amorphous SiO2 with 4.1 OH per nm², reaction O-[C3H9Si]* + Ru(EtCp)(dmpd) → O-Ru(EtCp)* + [C3H9Si]dmpd (Ru(EtCp)(dmpd) = (2,4-dimethylpentadienyl)(ethylcyclopentadienyl)ruthenium) at a full inhibitor layer of (dimethylamino)trimethylsilane (bound by SiMe3(NMe2) + H* → SiC3H9* + C2H7N; 2.8 per nm²), 1.45 nm² cell, gas at 10 Pa by transition-state theory on HSE06-D3(BJ)//r2SCAN+rVV10 (remark: not checked against measurements; from a constrained structure, not a true saddle; one patch of a glass that a learned potential made; the slab has a lower form; with estimated vibrations) -> log10 of the first-order rate constant for reaction of the adsorbed species, in s⁻¹, at 250 °C -26.7
amorphous HfO2 film surface with an areal OH density of 6.7/nm², reaction O-H* + Hf(NMe2)4 → O-Hf(NMe2)3* + HNMe2 (Hf(NMe2)4 = tetrakis(dimethylamido)hafnium) at a full inhibitor layer of methanethiol (bound by MeSH + OH* → CH3S* + H2O; 3.3 per nm²), less one molecule per cell,, 1.19 nm² cell, gas at 10 Pa by transition-state theory on optB88-vdW//r2SCAN+rVV10 (remark: not checked against measurements; one patch of a glass that a learned potential made; with estimated vibrations) -> log10 of the first-order rate constant for reaction of the adsorbed species, in s⁻¹, at 250 °C 12.7, lg of the reactive collision probability at the surface at 250 °C 0.0
bare (111) face of copper, reaction Hf(NEtMe)4 → Hf(NEtMe)3* + NEtMe* (Hf(NEtMe)4 = tetrakis(ethylmethylamido)hafnium) at a full inhibitor layer of 3-hexyne (bound by hexyne → C6H9* + ½ H2; 2.7 per nm²), 1.48 nm² cell, gas at 10 Pa by transition-state theory on optB88-vdW//r2SCAN+rVV10 (remark: not checked against measurements; an unconfirmed saddle; with estimated vibrations) -> log10 of the first-order rate constant for reaction of the adsorbed species, in s⁻¹, at 250 °C -14.0
bare W(110), reaction triazole → C2H3N3* (with its ring open; triazole = 1,2,4-triazole), 1.13 nm² cell, gas at 10 Pa by transition-state theory on rev-vdW-DF2//r2SCAN+rVV10 (remark: this method missed its lab check on sticking probabilities; with estimated vibrations) -> log10 of the first-order rate constant for reaction of the adsorbed species, in s⁻¹, at 250 °C 12.4
a-Si3N4 surface bearing 4.3 NH2 groups and 4.3 NH groups per nm², reaction [C2H3O2]* + MoO2Cl2 → Cl* + [C2H3O2]MoO2Cl at a full inhibitor layer of acetic acid (bound by AcOH + NH2* → C2H3O2* + NH3; 4.3 per nm²), less one molecule per cell,, 1.16 nm² cell, gas at 10 Pa by transition-state theory on ωB97M-V//r2SCAN+rVV10 (remark: not checked against measurements; from a constrained structure, not a true saddle; its edge-sharing tetrahedra may be unusually reactive; one patch of a glass that a learned potential made; the slab has a lower form; with estimated vibrations) -> log10 of the first-order rate constant for reaction of the adsorbed species, in s⁻¹, at 400 °C -1.4
W native oxide, modeled as a-WO3 with 4.1 OH/nm², reaction O-[C5H13O2Si]* + Hf(NMe2)4 → O-Hf(NMe2)3* + [C5H13O2Si]NMe2 (Hf(NMe2)4 = tetrakis(dimethylamido)hafnium) at a full inhibitor layer of trimethoxy(propyl)silane (bound by Si(nPr)(OMe)3 + H* → SiC5H13O2* + CH4O; 2.0 per nm²), less one molecule per cell,, 1.46 nm² cell, gas at 10 Pa by transition-state theory on optB88-vdW//r2SCAN+rVV10 (remark: not checked against measurements; from a constrained structure, not a true saddle; one patch of a glass that a learned potential made; with estimated vibrations) -> log10 of the first-order rate constant for reaction of the adsorbed species, in s⁻¹, at 250 °C -7.1
amorphous Al2O3 film surface with an areal OH density of 7.2/nm², reaction O-H* + MoO2Cl2 → O-MoO2Cl* + HCl at a full inhibitor layer of benzenethiol (bound by PhSH + OH* → C6H5S* + H2O; 2.7 per nm²), less one molecule per cell,, 1.11 nm² cell, gas at 10 Pa by transition-state theory on rev-vdW-DF2//r2SCAN+rVV10 (remark: not checked against measurements; one patch of a glass that a learned potential made; the slab has a lower form; with estimated vibrations) -> log10 of the first-order rate constant for reaction of the adsorbed species, in s⁻¹, at 400 °C 3.2
bare (0001) face of ruthenium, reaction [C4H9S]* + Hf(NMe2)4 → NMe2* + [C4H9S]Hf(NMe2)3 (Hf(NMe2)4 = tetrakis(dimethylamido)hafnium) at a full inhibitor layer of butanethiol (bound by BuSH → C4H9S* + ½ H2; 5.7 per nm²), less one molecule per cell,, 1.57 nm² cell, gas at 10 Pa by transition-state theory on optB88-vdW//r2SCAN+rVV10 (remark: not checked against measurements; from a constrained structure, not a true saddle; with estimated vibrations) -> log10 of the first-order rate constant for reaction of the adsorbed species, in s⁻¹, at 250 °C -37.1